Relaxed structures from a DFT study of Au on Si's site next to interstitial Mn in Si (Fd-3m)

They can include metastable forms, forms that only their symmetry keeps from distorting, and reference structures, such as a clean host or a free molecule. Many lattices were held, and may come from another functional. Learned potentials proposed many of the starting structures, and made any amorphous part.

A supercell with the defect (1 Au, 1 Mn and 215 Si atoms, net moment 6 μB), relaxed in HSE06:
217
Lattice="16.3327 0 0 0 0 16.3327 0 -16.3327 0" pbc="T T T"
Si 0.679 -15.654 0.684
Si 11.571 -15.653 0.677
Si 6.136 -15.647 0.691
Si 3.402 -12.924 0.684
Si 8.848 -12.929 0.678
Si 14.29 -12.932 0.677
Si 0.679 -10.211 0.68
Si 6.125 -10.209 0.681
Si 11.567 -10.211 0.68
Si 3.402 -7.489 0.682
Si 8.846 -7.488 0.683
Si 14.284 -7.508 0.704
Si 0.679 -4.767 0.692
Si 6.125 -4.765 0.684
Si 11.559 -4.769 0.696
Si 3.403 -2.042 0.69
Si 8.843 -2.043 0.69
Si 14.289 -2.044 0.687
Si 4.761 -14.29 2.041
Si 10.21 -14.289 2.037
Si 15.649 -14.29 2.043
Si 2.04 -11.568 2.043
Si 7.486 -11.569 2.04
Si 12.93 -11.569 2.039
Si 15.653 -8.853 2.048
Si 4.764 -8.848 2.042
Si 10.208 -8.847 2.042
Si 2.045 -6.127 2.046
Si 7.487 -6.125 2.044
Si 4.766 -3.405 2.046
Si 15.652 -3.401 2.049
Si 2.04 -0.68 2.047
Si 7.488 -0.681 2.042
Si 12.929 -0.677 2.044
Si 12.93 -6.125 2.051
Si 10.206 -3.401 2.052
Si 3.402 -15.649 3.404
Si 8.841 -15.648 3.391
Si 14.289 -15.649 3.407
Si 0.68 -12.929 3.404
Si 6.122 -12.927 3.4
Si 11.568 -12.928 3.398
Si 3.402 -10.208 3.402
Si 8.846 -10.207 3.402
Si 14.288 -10.201 3.397
Si 0.68 -7.485 3.405
Si 6.125 -7.486 3.403
Si 11.567 -7.485 3.407
Si 3.403 -4.764 3.406
Si 8.848 -4.764 3.407
Si 14.289 -4.759 3.411
Si 0.678 -2.038 3.409
Si 6.134 -2.042 3.397
Si 11.571 -2.039 3.408
Si 15.649 -11.551 4.746
Si 4.781 -0.677 4.747
Si 10.192 -0.675 4.747
Si 2.036 -14.294 4.769
Si 7.486 -14.286 4.756
Si 12.925 -14.284 4.761
Si 4.761 -11.568 4.762
Si 10.209 -11.566 4.761
Si 2.041 -8.849 4.761
Si 7.487 -8.845 4.764
Si 12.931 -8.842 4.765
Si 4.765 -6.124 4.763
Si 10.211 -6.12 4.769
Si 15.653 -6.121 4.767
Si 2.043 -3.399 4.765
Si 7.493 -3.4 4.763
Si 12.939 -3.39 4.778
Si 15.652 -0.675 4.771
Si 0.671 -15.645 6.137
Si 6.131 -15.648 6.119
Si 11.541 -15.647 6.1
Si 3.401 -12.929 6.123
Si 8.842 -12.923 6.118
Si 14.292 -12.9 6.095
Si 0.68 -10.208 6.123
Si 6.123 -10.206 6.122
Si 11.568 -10.202 6.123
Si 3.404 -7.491 6.117
Si 8.85 -7.483 6.125
Si 14.291 -7.48 6.128
Si 6.136 -4.767 6.118
Si 11.573 -4.756 6.13
Si 0.675 -4.749 6.13
Si 3.426 -2.034 6.099
Si 8.853 -2.04 6.126
Si 14.288 -2.018 6.146
Si 4.774 -14.284 7.479
Si 10.2 -14.282 7.477
Si 15.618 -14.261 7.457
Si 2.037 -11.572 7.488
Si 7.486 -11.561 7.481
Si 12.925 -11.565 7.479
Si 4.763 -8.847 7.484
Si 10.211 -8.84 7.485
Si 15.65 -8.848 7.484
Si 2.032 -6.136 7.471
Si 7.492 -6.123 7.486
Si 12.936 -6.113 7.492
Si 4.782 -3.393 7.467
Si 10.219 -3.393 7.495
Si 15.665 -3.372 7.51
Si 2.078 -0.679 7.459
Si 7.49 -0.676 7.483
Si 12.901 -0.64 7.467
Si 3.411 -15.641 8.833
Si 8.851 -15.649 8.845
Si 14.228 -15.57 8.783
Si 0.67 -12.938 8.836
Si 6.131 -12.924 8.843
Si 11.536 -12.899 8.843
Si 3.403 -10.209 8.843
Si 8.841 -10.195 8.843
Si 14.289 -10.21 8.845
Si 0.68 -7.49 8.848
Si 6.14 -7.499 8.841
Si 11.572 -7.48 8.848
Si 3.481 -4.839 8.797
Si 8.853 -4.762 8.847
Si 0.749 -2.013 8.821
Si 6.133 -2.042 8.846
Si 14.29 -4.738 8.855
Si 11.587 -2.029 8.852
Si 2.127 -3.474 10.113
Au 15.551 -0.627 10.127
Si 2.069 -14.27 10.199
Si 7.489 -14.288 10.204
Si 12.892 -14.262 10.171
Si 4.778 -11.556 10.204
Si 15.651 -11.575 10.203
Si 10.189 -11.549 10.204
Si 2.04 -8.852 10.207
Si 7.489 -8.848 10.209
Si 12.929 -8.848 10.205
Si 4.797 -6.156 10.22
Si 10.198 -6.136 10.211
Si 15.638 -6.127 10.197
Si 7.493 -3.402 10.208
Si 12.916 -3.412 10.235
Si 4.77 -0.667 10.194
Si 10.212 -0.678 10.207
Si 0.722 -15.623 11.532
Si 14.283 -12.944 11.548
Si 6.132 -15.652 11.569
Si 11.585 -15.655 11.56
Si 3.419 -12.91 11.56
Si 8.851 -12.931 11.568
Si 0.677 -10.213 11.565
Si 6.132 -10.204 11.568
Si 11.569 -10.21 11.568
Si 3.404 -7.496 11.57
Si 8.843 -7.493 11.571
Si 14.289 -7.491 11.572
Si 0.675 -4.798 11.577
Si 6.137 -4.766 11.57
Si 11.55 -4.775 11.567
Mn 0.659 -2.111 11.611
Si 14.252 -2.066 11.609
Si 3.435 -2.045 11.568
Si 8.853 -2.04 11.568
Si 4.778 -14.275 12.919
Si 10.217 -14.299 12.923
Si 15.655 -14.312 12.9
Si 2.041 -11.572 12.925
Si 7.49 -11.57 12.928
Si 12.935 -11.578 12.921
Si 4.766 -8.853 12.933
Si 10.205 -8.855 12.93
Si 15.651 -8.854 12.929
Si 2.05 -6.134 12.942
Si 7.489 -6.13 12.935
Si 12.907 -6.146 12.926
Si 4.775 -3.412 12.94
Si 10.204 -3.406 12.935
Si 7.493 -0.68 12.929
Si 12.909 -0.706 12.949
Si 15.524 -3.501 13.03
Si 2.109 -0.591 12.986
Si 8.851 -15.651 14.291
Si 14.286 -15.658 14.271
Si 0.672 -12.936 14.276
Si 6.132 -12.925 14.293
Si 11.571 -12.933 14.286
Si 3.401 -10.213 14.29
Si 8.847 -10.212 14.292
Si 14.288 -10.214 14.289
Si 0.679 -7.498 14.295
Si 6.125 -7.489 14.292
Si 11.559 -7.5 14.297
Si 3.408 -4.768 14.296
Si 8.847 -4.767 14.295
Si 0.672 -2.05 14.32
Si 6.137 -2.043 14.293
Si 11.545 -2.039 14.308
Si 3.47 -15.607 14.356
Si 14.231 -4.861 14.389
Si 12.934 -14.295 15.644
Si 10.21 -11.573 15.649
Si 15.651 -11.572 15.648
Si 2.029 -14.278 15.661
Si 7.489 -14.291 15.65
Si 4.764 -11.57 15.651
Si 2.044 -8.853 15.654
Si 12.929 -8.854 15.654
Si 7.486 -8.849 15.653
Si 15.661 -6.168 15.696
Si 4.767 -6.13 15.658
Si 10.207 -6.127 15.655
Si 2.049 -3.413 15.659
Si 7.49 -3.407 15.658
Si 12.906 -3.398 15.674
Si 4.791 -0.694 15.678
Si 10.195 -0.682 15.667
Si 15.637 -0.67 15.653
